Calculated properties

Crystal, Case, Functional, Remark, Thermodynamic transition level ε(+1/0) relative to the 4H-SiC valence band maximum [eV]
"C dangling bond (backed by three Si, a C adatom over a second-layer C) near the interface of nitrided SiO2 on the polar faces of 4H-SiC", "0.4 Å into the amorphous SiO2 from interface 1, the Si face, (0001), of 4H-SiC against nitrided SiO2", r2SCAN meta-GGA, one site in one model; the same calculation in HSE06 missed its lab check, 2.06